Computed values

Task: estimate the PBE result for K2MgHfO4 (space group C2/m) (+2% uniaxial strain along [001]) (remark: doubtful).
Answer: harmonic average of the effective mass of holes over crystal directions 2.048 m_e

Task: estimate the LDA result for K2NiF4-type Ca₂SiO₄ (space group I4/mmm) ((110) plane strained biaxially by +1%) (remark: doubtful).
Answer: harmonic average of the effective mass of holes over crystal directions 1.074 m_e

Q: What does AM05 give for tetragonal InYN₂ (space group P4/nmm)?
A: The harmonic average of the effective mass of holes over crystal directions is 0.709 m_e.

Task: estimate the LDA result for monoclinic Sn₂ZrS₃Se₃ (space group Cm) (remark: doubtful: the gap is so narrow that the bands may be inverted).
Answer: harmonic average of the effective mass of holes over crystal directions 0.377 m_e